adsorbed Co 4-mer on clean rutile-type TiO2(110), lowest-energy structure found, unreacted with the surface / r2SCAN+rVV10 (remark: this method missed its lab check; an atom lies within the surface; includes the cost of raising sunken adatoms to the surface; depends on the slab's thickness) / binding energy per atom relative to isolated adatoms (positive = bound) -0.12 eV